Calculated properties

SnV3N in Pm-3m
functional: PET-MAD-S 1.6 (machine-learned potential)
lowest optical phonon frequency at Γ (imaginary shown as negative): 150.8 cm-1

Ba2CoAgC in P4/mmm, at 1.5 GPa
functional: r²SCAN
calculated bandgap: 0.00 eV

Zn3CdO4 in Pmm2
functional: r²SCAN
formation enthalpy: -1.49 eV/atom

ZrTiCo2Cu2In2 in P-4m2, +1.6% biaxial strain in the (110) plane
functional: r2SCAN+SOC
density of states within about 0.2 eV of the Fermi energy: 0.893 states/eV per atom
strain energy: 3.949 meV per atom
mean biaxial stress (tension positive): 2.727 GPa

Ga4Te3Se in Pm
functional: PBEsol+D3(BJ)
volume per atom: 26.8 Å3/atom

hexagonal Li3P in P63/mmc
functional: PBEsol
elastic stiffness coefficient c33: 108.1 GPa
elastic stiffness coefficient c44: 25.81 GPa
Hill-averaged Poisson ratio: 0.165
polycrystalline longitudinal sound velocity: 7.730 km s⁻¹
isotropic aggregate VS: 4.895 km s⁻¹
θD^el: 659.8 K

TiZr3N2 in Amm2
functional: PBEsol
formation enthalpy: -1.37 eV/atom

K4Se3S in P3m1
functional: PBE0
elastic stiffness coefficient c33: 19.59 GPa
elastic stiffness coefficient c44: 9.37 GPa
Hill-averaged Poisson ratio: 0.251
polycrystalline longitudinal sound velocity: 3.252 km s⁻¹
isotropic aggregate VS: 1.875 km s⁻¹
θD^el: 191.8 K

In2CsRbSe4 in P-6m2
functional: PBEsol
bulk modulus B: 38 GPa

LaBiRuAlO6 in R3, at 6 GPa
functional: r2SCAN+D3(BJ)
volume per atom: 11.2 Å3/atom

Sn2Ru2LaCa in P4mm
functional: PBEsol+DMFT
largest lasting magnetic moment of any d shell in the paramagnetic regime: 0.078 μB
largest instantaneous d-shell magnetic moment: 1.452 μB
mass enhancement factor: 1.079

BaCrNiAs2 in I-4m2, at 12 GPa
functional: HSE06
remark: doubtful
total magnetic moment per atom: 0.40 μ_B/atom

Hg2Mg4Te3S3 in P1
functional: PBEsol
volume per atom: 28.2 Å3/atom

GaZn2La3 in P4/mmm
functional: AM05
remark: doubtful: it includes the strain energy of another functional's geometry
formation enthalpy: -0.35 eV/atom

Hf2GeN in P63/mmc, +1.2% biaxial strain in the (0001) plane
functional: PBEsol
remark: doubtful
strain energy: 2.582 meV per atom

CrGe2 in P6222
functional: HSE06
calculated minimum direct band gap: 1.296 eV
harmonic mean of the directional hole effective masses: 1.684 m_e